polar orthorhombic (Pca21) ZrO2 with Gd on 12.5% of the cation sites and compensating vacancies on 3.12% of the O sites, (111) film at +2% biaxial strain, one quasi-random Zr28Gd4O62 cell, uniform polarization reversal through the tetragonal structure by HSE06 on r2SCAN+rVV10 geometries (remark: not checked against measurements; the polar phase is strongly distorted; a more distorted form of the stress-free polar phase is lower; the tetragonal structure is distorted; the reversed state isn't stable) -> energy barrier to the tetragonal phase 2.0 meV per formula unit
polar orthorhombic (Pca21) ZrO2 with Ga on 6.25% of the cation sites and compensating vacancies on 1.56% of the O sites, (111) film at +2% biaxial strain, one quasi-random Zr30Ga2O63 cell, uniform polarization reversal through the tetragonal structure by r2SCAN+rVV10 (remark: not checked against measurements; the tetragonal structure is distorted; the reversed state isn't stable) -> energy barrier to the tetragonal phase 10.9 meV per formula unit